Computed values

LaPtGa₂ intermetallic, (001)-cut slab, about 9 Å thick (on the ordered crystal's own axes), with Al for the outermost Ga by GGA-PBEsol => mean NN distance 2.646 Å, z_max − z_min of the atomic positions 6.696 Å, nearest-neighbour separation between a substitutional atom and the host film 2.421 Å
RbGeSbBr₆ (P312) by r²SCAN+D3(BJ)-ATM => calculated largest eigenvalue gap in the neighborhood of the Fermi level 2.937 eV, calculated energy separation between the highest filled and lowest empty states 2.937 eV
Mg₂Cd₃AgCu₂ intermetallic (C222) by r²SCAN => volume per atom 17 Å³/atom
hafnium tantalum germanide Hf₃Ta₂Ge₃ (P6₃/mcm), substitutional Pb impurity at the Ge site, 1 in 12 by r²SCAN (remark: doubtful: two programs disagree under PBEsol) => substitutional energy 2.3 eV
double perovskite Ca₂MnWO₆, neutral antisite W on the Mn sublattice, 40-atom cell, from the pure elements by r²SCAN (remark: not the ground state) => E_f 2.6 eV
indium gallium aluminum nitride In₃GaAl₃N₇ (R3m), substitutional S impurity at the N site (site 3 of 7), 1 in 21 by r²SCAN+D4 => substitutional energy 0.9 eV
Ti₄CoZn₃ intermetallic (P4/mmm), (110) surface, 10.7 Å film by r²SCAN (remark: doubtful) => E_vac − EF 4.2 eV
Ru₄FeGa₅ intermetallic (P4/mmm) by GGA-PBEsol => formation energy from the elements -0.3 eV atom⁻¹
Au₂SnBi intermetallic (Pmmn), (100) surface, 11.0 Å film by PET-OMAD-S (machine-learned potential) => surface energy 0.7 J/m^2
TaRhAl₂ intermetallic (P4/mmm), substitutional W impurity at the Ta site, 1 in 8 by LDA (remark: doubtful: it includes the strain energy of another functional's geometry) => substitutional energy 0.8 eV
ScGeO (P4/nmm), (100) surface, 7.4 Å film by r²SCAN => mean NN distance 2.165 Å, distance between the top and bottom atomic planes of the slab 5.691 Å, shortest interatomic distance d_min 2.008 Å
Ca₁₂SnSi₃O₄ (Pm) by MACE-MPA-0 (machine-learned potential) (remark: doubtful) => volume per atom 22 Å³/atom
tungsten titanium molybdenum telluride W₂TiMoTe₈ (P1), substitutional Bi impurity at the Mo site, 1 in 4 by HSE (remark: doubtful: it includes the strain energy of another functional's geometry) => substitutional energy 1.8 eV
In5Ga3Se8 (Pm), neutral Se vacancy (site 8 of 8), 32-atom cell, from the pure elements by TM (remark: doubtful: it includes the strain energy of another functional's geometry) => E_f 2.3 eV
Y₄Ag₂InGa intermetallic (R-3m), (11-20) surface, 5.1 Å film by GGA-PBEsol => density of states within about 0.2 eV of the Fermi energy 1.031 states/eV per atom
cesium lead fluoride CsPbF₃ (R3c), neutral Pb vacancy, 30-atom cell, from the pure elements by BEEF-vdW (remark: doubtful: it includes the strain energy of another functional's geometry) => E_f 4.8 eV